Calculated properties

compound & symmetry & system & method & remark & result \\
\hline
PdTi₅(110) slab & No. 123 & d_slab = 8.2 Å & HSE06 & - & vacuum work function 3.77 eV \\
GaAl5As2Sb4 & P3m1 & Zn substituting for Ga, 1 in 4 & r²SCAN & - & lattice parameter a 4.223 Å; lattice parameter c 21.00 Å; avg. dopant–NN distance (4 neighbors) 2.599 Å; change in cell volume per atom -0.296 % \\
MnTiSb(100) slab & No. 129 & d_slab = 10.2 Å & MS-PBEl & doubtful & vacuum work function 3.92 eV \\
Pt₂Ta₂ZrSe₁₀ & No. 156 & antimony substitutional on platinum (site 2 of 2), 1 in every 6 substituted & r2SCAN+D3(BJ)-ATM+SOC & - & near-Fermi-level density of states (DOS, window half-width ≈ 0.4 eV) 0.341 states/eV per atom \\
Mo₂Ta₈NbTi & No. 2 & - & BLYP & doubtful: it includes the strain energy of another functional's geometry & formation energy referenced to the C2/m phases of NbTa₄Mo and TiTa₄Mo 1.140 meV per atom \\
MgY2F8 & C2/m & - & HSE06 & - & calculated bandgap 9.58 eV \\
In₃AgAuPtY₃ & No. 143 & neutral indium antisite on the yttrium site, 27 atoms per supercell & LDA & - & near-Fermi-level density of states (DOS, window half-width ≈ 0.4 eV) 0.437 states/eV per atom \\
PtVTiSe₆ & No. 8 & - & rVV10 & - & near-Fermi-level density of states (DOS, window half-width ≈ 0.2 eV) 0.347 states/eV per atom; spin polarization near the Fermi level 78.20 %; largest local spin magnetic moment μ_spin 1.106 Bohr magnetons \\
W₃TaS₅Te₃ & No. 6 & neutral tellurium monovacancy (site 1 of 3), relative to the pure elements, supercell of 24 atoms & rVV10 & - & formation energy 2.16 eV \\
LaPbO2Cl & P21/m & - & SevenNet-0+D3(BJ) (machine-learned potential) & - & VRH shear modulus G 12.19 GPa; VRH-averaged elastic modulus E 33.14 GPa; Poisson's ratio (Hill) 0.359; polycrystalline longitudinal sound velocity 2.990 km s⁻¹; polycrystalline transverse sound velocity 1.402 km s⁻¹; Debye temperature from elastic constants 167.3 K \\
Ir₂Ti & No. 65 & - & PET-MAD-S 1.6 (machine-learned potential) & - & bulk modulus 248 GPa \\
Y₃C₂ & - & (112̄0)-cut slab, approximately 7 Å thick & PBEsol & - & vacuum work function 2.52 eV \\
Zn₆Cu₂Mn & No. 12 & - & r²SCAN & not the ground state & lattice parameter a 11.32 Å; unit-cell edge length b 3.780 Å; lattice parameter c 5.948 Å; calculated density 7.918 g/cc; mean nearest-neighbour distance 2.611 Å; β (conventional cell) 108.8 degrees \\
Y2AuAg3 & P4mm & (110) surface, 10.4 Å film & r²SCAN & - & γ_surf 1.03 J/m^2 \\
SrGaSb & Pnma & (110) surface, 8.3 Å film & HSE06 & - & vacuum work function 3.39 eV \\
Cu₃NiPt₂ & No. 12 & palladium substitutional on platinum, 1 in every 12 substituted & HSE06 & - & energy of substitution 0.26 eV \\
Fe₃Sr₂BaO₉ & No. 164 & - & PBEsol & - & calculated bandgap 0.00 eV \\
Cd4HgTe2Se3 & Cm & - & Stillinger-Weber (force field) & - & atomic volume 30.2 Å³/atom \\
Li2CeN2 & P-3m1 & C substituting for N, 1 in 12 & DD-r2SCANH & - & calculated widest DOS gap near the Fermi level EF 1.482 eV; calculated HOMO-LUMO gap 0.000 eV; total spin moment per cell 1 Bohr magnetons; largest local spin magnetic moment μ_spin 0.305 Bohr magnetons \\
ScHfPd4Si2 & Amm2 & In substituting for Si (next to 6 Pd and 3 Sc), 1 in 8 & LDA & doubtful: it includes the strain energy of another functional's geometry & energy of substitution 1.35 eV \\
Y3PdAl3Si2 & P-62m & (10-10) surface, 11.8 Å film & PBEsol & - & near-Fermi-level density of states (DOS, window half-width ≈ 0.2 eV) 0.310 states/eV per atom \\
SnS₂ & No. 166 & calcium substitutional on tin (site 2 of 2), 1 in every 12 substituted & HSE06+D3(BJ) & - & total spin moment per cell 2 Bohr magnetons \\
Y3AlSe2 & - & (001) film, about 13 Å thick (on the ordered crystal's own axes) & LDA & - & calculated bandgap 0.00 eV \\
Sr3Mg2Al4 & C2/m & (010) surface, 9.6 Å film & HISS & - & calculated bandgap 0.00 eV \\
AuMoTi₂(110) slab & No. 123 & d_slab = 11.3 Å & BLYP & - & near-Fermi-level density of states (DOS, window half-width ≈ 0.2 eV) 0.973 states/eV per atom \\
Al₂ZnLa₄(101̄1) slab & No. 166 & d_slab = 4.5 Å & PBEsol & - & vacuum work function 2.67 eV \\
TiYNO₂ & No. 24 & carbon substitutional on nitrogen, 1 in every 8 substituted & r²SCAN & - & total spin moment per cell 1 Bohr magnetons; largest local spin magnetic moment μ_spin 0.405 Bohr magnetons \\
beta-Sr₂SiO₄ & - & beryllium substitutional on silicon, 1 in every 4 substituted & HSE06 & - & lattice parameter a 5.684 Å; unit-cell edge length b 7.137 Å; lattice parameter c 10.83 Å; avg. dopant–NN distance (4 neighbors) 1.610 Å; change in cell volume per atom -0.638 % \\
CuCr₂Ti₂Te₈ & No. 44 & - & SevenNet-l3i5 (machine-learned potential) & - & VRH shear modulus G 12.53 GPa; VRH-averaged elastic modulus E 33.21 GPa; largest normal-mode wavenumber at the simulation cell's Brillouin-zone center 237.8 cm^-1; formation energy referenced to the F4̄3m phases of Ti₄CuTe₈ and Cr₄CuTe₈ 0.136 meV per atom; Poisson's ratio (Hill) 0.325; polycrystalline longitudinal sound velocity 2.807 km s⁻¹ \\
cubic InSc₃ & - & neutral indium monovacancy, Sc-rich limit, 32-atom supercell & rev-vdW-DF2 & doubtful: it includes the strain energy of another functional's geometry & formation energy 2.54 eV \\
monoclinic V₆C₅(110) slab & No. 12 & d_slab = 4.2 Å & PET-MAD-S 1.6 (machine-learned potential) & - & γ_surf 3.06 J/m^2 \\
Cd3In2O6 & R3m & Pb substituting for In (5-fold site), 1 in 6 & mTASK & - & calculated widest DOS gap near the Fermi level EF 0.782 eV; calculated HOMO-LUMO gap 0.000 eV \\